Simulation summary

Q: What does harmonic transition-state theory on RPBE//rev-vdW-DF2 give for the dissociation of Mo(acac)3* into Mo(acac)2* and acac* on Mo(110) with 11.4 preadsorbed Si atoms per nm² (1.75 nm² cell, acac: acetylacetonate) (remark: the barrier may be far too high, as the path may not begin at the reactant's lowest pose; the path may rise further; only an estimate, as no saddle converged; may be too fast, as any rise to the separated fragments isn't counted; the reactant is unbound in this method, so this means little)?
A: The log10(k$_1$/s⁻¹), forward step, T = 200 °C is 3.8, the log10(k$_1$/s⁻¹), forward step, T = 300 °C is 5.6 and the log10(k$_1$/s⁻¹), forward step, T = 400 °C is 6.8.

Task: estimate the harmonic transition-state theory on optB88-vdW//rev-vdW-DF2 result for the reaction CH3CH(CH)NCHCNC(CH3)CH3* → CH3C(CH3)NCCHN* + CH3CHCH* on Co/Si-terminated CoSi2(110) (remark: the same calculation in rev-vdW-DF2 missed its lab check on barriers).
Answer: log10(k$_1$/s⁻¹), forward step, T = 200 °C 6.2, log10(k$_1$/s⁻¹), forward step, T = 300 °C 7.5, log10(k$_1$/s⁻¹), forward step, T = 400 °C 8.4 and log10(k$_{rev}$/s⁻¹) at 300 °C, per site at unit coverages 2.9